{"formula": "VRu₃C", "sg": "Pm-3m", "xc": "r2SCAN", "formation enthalpy [eV per atom]": 0.06}
{"formula": "HgW₂PS₃", "sg": "P-6m2", "xc": "HSE06", "formation enthalpy [eV per atom]": -0.64}
{"formula": "Tl₃BiCu₂Te₄", "sg": "C2/m", "xc": "r2SCAN+rVV10", "formation enthalpy [eV per atom]": -0.22}
{"formula": "Ti4HgInC2", "sg": "P-6m2", "xc": "r2SCAN", "formation enthalpy [eV per atom]": -0.72}